DFT results

CdS [P6$_3$mc], at the lattice parameters of CdSe
functional: r2SCAN+SOC
min. optical phonon freq. at Γ (imag. as negative): 50.32 cm⁻¹

ordered Ge$_{0.5}$Si$_{0.5}$C [P6$_3$mc]
functional: PBE
min. optical phonon freq. at Γ (imag. as negative): 125.8 cm⁻¹
average electronic part of the relative permittivity: 7.549
orientationally averaged refractive index in the long-wavelength limit: 2.748
double refraction (n$_e$ − n$_o$): 0.073

4H-SiC [P6$_3$mc], ε = -2.4% along [0001], all other strain components zero
functional: PET-OMat-S (machine-learned potential)
min. optical phonon freq. at Γ (imag. as negative): 191.9 cm⁻¹

rock-salt CsI, (001)-plane biaxial strain: +1.5%
functional: PBEsol
min. optical phonon freq. at Γ (imag. as negative): 54.22 cm⁻¹

ordered Mg$_{0.25}$Cd$_{0.5}$Zn$_{0.25}$Se [Amm2], -1.2% [100] uniaxial strain
functional: PBEsol
min. optical phonon freq. at Γ (imag. as negative): 35.04 cm⁻¹

Al3PAs2 [P3m1]
functional: PBE+D3(BJ)
min. optical phonon freq. at Γ (imag. as negative): 67.31 cm⁻¹

SrBiSbO$_6$ [P312], at 15 GPa
functional: PBEsol
min. optical phonon freq. at Γ (imag. as negative): 59.29 cm⁻¹
average electronic part of the relative permittivity: 4.112
orientationally averaged refractive index in the long-wavelength limit: 2.028
double refraction (n$_e$ − n$_o$): -0.220

CsCl-type ZrRu, biaxially strained by +2.4% in the (001) plane, cell otherwise fixed
functional: r²SCAN
min. optical phonon freq. at Γ (imag. as negative): 166.0 cm⁻¹

ordered Ga$_{0.5}$Al$_{1.5}$O$_3$ [R3]
functional: LDA
min. optical phonon freq. at Γ (imag. as negative): 222.9 cm⁻¹

β-Sn$_3$N$_4$
functional: PET-MAD-S 1.6 (machine-learned potential)
min. optical phonon freq. at Γ (imag. as negative): 43.25 cm⁻¹

AuScCl4 [C2/m], at 1.5 GPa
functional: PET-MAD-S 1.6+D3(BJ) (machine-learned potential)
min. optical phonon freq. at Γ (imag. as negative): -91.27 cm⁻¹

ThIr$_2$Si$_2$ [P4/nmm], (001)-plane biaxial strain: -1.5%
functional: PBEsol
min. optical phonon freq. at Γ (imag. as negative): 81.58 cm⁻¹